First-principles data

With transition-state theory on r²SCAN+rVV10, we obtain for one H2S molecule on free-standing pristine hexagonal bilayer SiO2 (remark: not checked against measurements; rough, by a factor of ten or more; no tunnelling) a log10 of the permeation rate per pore in s⁻¹ from the gas at 1 bar and 25 °C of -31.9, a log10(A/s⁻¹) for barrier crossing through the sheet, per pore, from the gas at 1 bar and 25 °C of 2.6, a log10 of the permeation rate per pore in s⁻¹ from the gas at 1 bar and 400 °C of -11.8 and a log10(A/s⁻¹) for barrier crossing through the sheet, per pore, from the gas at 1 bar and 400 °C of 3.4. With transition-state theory on RPBE-D3(0) on r²SCAN+rVV10 geometries, we obtain for one Se atom on free-standing monolayer h-BN with a single B vacancy (remark: not checked against measurements; only between two bound sites, not for getting free; leaving the opening costs more; rough, by a factor of ten or more; no tunnelling) a decadic logarithm of the rate coefficient in s⁻¹ for surmounting the through-sheet barrier from the landing site at 25 °C of -45.2 and a decadic logarithm of the rate coefficient in s⁻¹ for surmounting the through-sheet barrier from the landing site at 400 °C of -13.0. With transition-state theory on rev-vdW-DF2 on r²SCAN+rVV10 geometries, we obtain for a single NH3 molecule on a suspended graphene membrane with a nanopore left by one missing six-membered ring and 6 oxygen atoms replacing the rim carbons (remark: not checked against measurements; rough, by a factor of ten or more; no tunnelling) a log10 of the permeation rate per pore in s⁻¹ from the gas at 1 bar and 25 °C of -1.6 and a log10 of the permeation rate per pore in s⁻¹ from the gas at 1 bar and 400 °C of 2.4. With transition-state theory on RPBE-D3(0) on r²SCAN+rVV10 geometries, we obtain for one He atom on free-standing monolayer h-BN with a triangular nine-atom hole (six B and three N) whose 9 rim atoms each carry one H (remark: not checked against measurements; rough, by a factor of ten or more; no tunnelling) a log10 of the permeation rate per pore in s⁻¹ from the gas at 1 bar and 25 °C of 8.5 and a log10 of the permeation rate per pore in s⁻¹ from the gas at 1 bar and 400 °C of 8.3. With transition-state theory on RPBE-D3(0) on r²SCAN+rVV10 geometries, we obtain for one Ar atom on free-standing pristine monolayer h-BN (remark: not checked against measurements; bonds of the sheet break open; rough, by a factor of ten or more; no tunnelling) a log10 of the permeation rate per pore in s⁻¹ from the gas at 1 bar and 25 °C of -209.3 and a log10 of the permeation rate per pore in s⁻¹ from the gas at 1 bar and 400 °C of -89.5. With transition-state theory on rev-vdW-DF2 on r²SCAN+rVV10 geometries, we obtain for one CH4 molecule on free-standing monolayer h-BN with a triangular nine-atom hole (six B and three N) whose 9 rim atoms each carry one H (remark: not checked against measurements; rough, by a factor of ten or more; no tunnelling) a log10 of the permeation rate per pore in s⁻¹ from the gas at 1 bar and 25 °C of 4.3 and a log10 of the permeation rate per pore in s⁻¹ from the gas at 1 bar and 400 °C of 5.8. Calculations on one H2O molecule on free-standing pristine monolayer InSe with transition-state theory on RPBE-D3(0) on r²SCAN+rVV10 geometries (remark: not checked against measurements; bonds of the sheet break open; rough, by a factor of ten or more; no tunnelling) yield a log10 of the permeation rate per pore in s⁻¹ from the gas at 1 bar and 25 °C of -28.1 and a log10 of the permeation rate per pore in s⁻¹ from the gas at 1 bar and 400 °C of -10.0. With transition-state theory on RPBE-D3(0) on r²SCAN+rVV10 geometries, we obtain for one Ne atom on free-standing monolayer h-BN with a four-atom hole (one N and its three neighbours) whose 6 rim atoms each carry one H (remark: not checked against measurements; rough, by a factor of ten or more; no tunnelling) a log10 of the permeation rate per pore in s⁻¹ from the gas at 1 bar and 25 °C of -3.9 and a log10 of the permeation rate per pore in s⁻¹ from the gas at 1 bar and 400 °C of 1.8. With transition-state theory on HSE06-D3(BJ) on r²SCAN+rVV10 geometries, we obtain for one Kr atom on free-standing monolayer h-BN with a six-atom hole (one ring) whose 6 rim atoms each carry one H (remark: not checked against measurements; rough, by a factor of ten or more; no tunnelling) a log10 of the permeation rate per pore in s⁻¹ from the gas at 1 bar and 25 °C of -32.3 and a log10 of the permeation rate per pore in s⁻¹ from the gas at 1 bar and 400 °C of -11.0. With transition-state theory on r²SCAN+rVV10, we obtain for one He atom on free-standing graphene with a Stone-Wales defect (remark: not checked against measurements; rough, by a factor of ten or more; no tunnelling) a log10 of the permeation rate per pore in s⁻¹ from the gas at 1 bar and 25 °C of -87.9, a log10(A/s⁻¹) for barrier crossing through the sheet, per pore, from the gas at 1 bar and 25 °C of 4.2, a log10 of the permeation rate per pore in s⁻¹ from the gas at 1 bar and 400 °C of -35.4 and a log10(A/s⁻¹) for barrier crossing through the sheet, per pore, from the gas at 1 bar and 400 °C of 5.4. Calculations on one Ar atom on free-standing monolayer 1H-MoS2 with one Mo vacancy with transition-state theory on HSE06-D3(BJ) on r²SCAN+rVV10 geometries (remark: not checked against measurements; a lower site may be missing; rough, by a factor of ten or more; no tunnelling) yield a log10 of the permeation rate per pore in s⁻¹ from the gas at 1 bar and 25 °C of -57.2 and a log10 of the permeation rate per pore in s⁻¹ from the gas at 1 bar and 400 °C of -21.9. With transition-state theory on rev-vdW-DF2 on r²SCAN+rVV10 geometries, we obtain for the system of one Ne atom and an unsupported 1H-WS2 monolayer with one vacant S site in its upper face (remark: not checked against measurements; rough, by a factor of ten or more; no tunnelling) a log10 of the permeation rate per pore in s⁻¹ from the gas at 1 bar and 25 °C of -147.8 and a log10 of the permeation rate per pore in s⁻¹ from the gas at 1 bar and 400 °C of -62.2. Calculations on one Ne atom on free-standing graphene with a six-atom hole (one ring) whose 6 rim atoms are replaced by N with transition-state theory on r²SCAN+rVV10 (remark: not checked against measurements; rough, by a factor of ten or more; no tunnelling) yield a log10 of the permeation rate per pore in s⁻¹ from the gas at 1 bar and 25 °C of 5.8, a log10(A/s⁻¹) for barrier crossing through the sheet, per pore, from the gas at 1 bar and 25 °C of 6.5, a log10 of the permeation rate per pore in s⁻¹ from the gas at 1 bar and 400 °C of 6.4 and a log10(A/s⁻¹) for barrier crossing through the sheet, per pore, from the gas at 1 bar and 400 °C of 6.7. With transition-state theory on r²SCAN+rVV10, we obtain for one He atom on free-standing monolayer 1H-MoS2 with two neighbouring S vacancies in the upper face (remark: not checked against measurements; rough, by a factor of ten or more; no tunnelling) a log10 of the permeation rate per pore in s⁻¹ from the gas at 1 bar and 25 °C of -79.5, a log10(A/s⁻¹) for barrier crossing through the sheet, per pore, from the gas at 1 bar and 25 °C of 5.4, a log10 of the permeation rate per pore in s⁻¹ from the gas at 1 bar and 400 °C of -31.5 and a log10(A/s⁻¹) for barrier crossing through the sheet, per pore, from the gas at 1 bar and 400 °C of 6.1. With transition-state theory on HSE06-D3(BJ) on r²SCAN+rVV10 geometries, we obtain for one Br atom + free-standing SV graphene (one C vacancy) (remark: not checked against measurements; the atom probably desorbs more easily than it passes; rough, by a factor of ten or more; no tunnelling) a decadic logarithm of the rate coefficient in s⁻¹ for surmounting the through-sheet barrier from the landing site at 25 °C of -78.5 and a decadic logarithm of the rate coefficient in s⁻¹ for surmounting the through-sheet barrier from the landing site at 400 °C of -28.2. Calculations on a single Xe atom on freestanding graphene with a pore formed by removing one C₆ ring and replacing the 6 edge atoms with N with transition-state theory on rev-vdW-DF2 on r²SCAN+rVV10 geometries (remark: not checked against measurements; rough, by a factor of ten or more; no tunnelling) yield a log10 of the permeation rate per pore in s⁻¹ from the gas at 1 bar and 25 °C of -29.1 and a log10 of the permeation rate per pore in s⁻¹ from the gas at 1 bar and 400 °C of -9.7. With transition-state theory on rev-vdW-DF2 on r²SCAN+rVV10 geometries, we obtain for one F atom on free-standing pristine monolayer h-BN (remark: not checked against measurements; bonds of the sheet break open; the atom probably desorbs more easily than it passes; rough, by a factor of ten or more; no tunnelling) a decadic logarithm of the rate coefficient in s⁻¹ for surmounting the through-sheet barrier from the landing site at 25 °C of -80.7 and a decadic logarithm of the rate coefficient in s⁻¹ for surmounting the through-sheet barrier from the landing site at 400 °C of -28.8. Calculations on one H atom on free-standing monolayer 1H-WS2 with one S vacancy in the upper face with transition-state theory on r²SCAN+rVV10 (remark: not checked against measurements; rough, by a factor of ten or more; no tunnelling) yield a log10 of the rate of crossing the barrier through the sheet in s⁻¹ (from where it lands from above, 25 °C) of -27.0, a log10 of the prefactor for crossing the barrier through the sheet in s⁻¹ (from where it lands from above, 25 °C) of 12.5, a log10 of the rate of crossing the barrier through the sheet in s⁻¹ (from where it lands from above, 400 °C) of -4.8 and a log10 of the prefactor for crossing the barrier through the sheet in s⁻¹ (from where it lands from above, 400 °C) of 12.7.